First-principles data

[rev-vdW-DF2] Ta2Se (P4/nmm), Zr dopant on a Ta site (14-fold site), 1 in 16: ΔE_sub = 0.1 eV
[LDA] tetragonal AgInSe2, Pt dopant on an In site, 1 in 8 (remark: doubtful: it includes the strain energy of another functional's geometry): ΔE_sub = 2.2 eV
[LDA] L12 TiAl3 (Pm-3m), Hf dopant on a Ti site, 1 in 8 (remark: doubtful: it includes the strain energy of another functional's geometry): ΔE_sub = 0.1 eV
[PBEsol] MgZnSi2P4 (I-4), As dopant on a P site, 1 in 16: ΔE_sub = 0.3 eV
[r²SCAN] chalcopyrite ZnGeSb2, Te dopant on a Sb site, 1 in 16: ΔE_sub = 0.3 eV
[PBEsol] YAlO3 (Pnma), Hg substituting for Al, 1 in 8: ΔE_sub = 10.1 eV
[HSE06] KCuBi2S4 (P21), Ag substituting for K, 1 in 4: ΔE_sub = 2.7 eV
[HSE06+D3(BJ)] Bi10Se3 (R-3m), Cl dopant on a Se site (3-fold site), 1 in 12 (remark: doubtful: the k-mesh, or the interpolation on it, may be too coarse): ΔE_sub = 0.0 eV